| Formula | Space group | System | Functional | Result |
|---|---|---|---|---|
| AlB2-type ZrB2 | - | +1% biaxial strain in the (10-10) plane, other dimensions held | r²SCAN | lowest optical phonon at the zone centre (negative if imaginary) 436.6 cm⁻¹ |
| Ba4Hg2BiAsSb2 | Pm | - | r²SCAN | lowest optical phonon at the zone centre (negative if imaginary) 39.75 cm⁻¹ |
| hexagonal TiBaAs2 | P63/mmc, No. 194 | +2.4% biaxial strain in the (0001) plane | GGA-PBEsol | lowest optical phonon at the zone centre (negative if imaginary) 66.61 cm⁻¹ |
| orthorhombic SnAg3 | - | - | HSE | lowest optical phonon at the zone centre (negative if imaginary) 63.26 cm⁻¹ |
| cubic MgCaCs2F6 | Fm-3m, No. 225 | - | r²SCAN | lowest optical phonon at the zone centre (negative if imaginary) 87.29 cm⁻¹; mean electronic relative permittivity 2.334; long-wavelength refractive index (mean over directions) 1.528; birefringence (extraordinary less ordinary index) 0.000 |
| 4H hexagonal Ag | - | -1% biaxial strain in the (0001) plane | r²SCAN | lowest optical phonon at the zone centre (negative if imaginary) 47.81 cm⁻¹ |
| La3As2Se | Immm | on the lattice of La3As2S | HISS | lowest optical phonon at the zone centre (negative if imaginary) 90.76 cm⁻¹ |
| rhombohedral AlCu2Ba | R-3m, No. 166 | - | GGA-PBEsol | lowest optical phonon at the zone centre (negative if imaginary) 56.83 cm⁻¹ |